Calculated properties

With RPBE on rescaled rev-vdW-DF2 geometries, we obtain for subsurface interstitial F under the Si-terminated PtSi(011) surface (axes b < a < c, the most weakly bound atom of an adsorbed layer of 10.1 F atoms/nm² (8 per cell), with the others left on the surface, most stable site up to 2.37 Å deep) (remark: the same calculation in rev-vdW-DF2 missed its lab check on pure metals; the layer reconstructs the surface, and other reconstructions may be lower; metastable, as a structure with a displaced host atom lies lower; reference state: metastable, as a structure with a displaced host atom lies lower) an energy relative to the F adatom of 3.27 eV.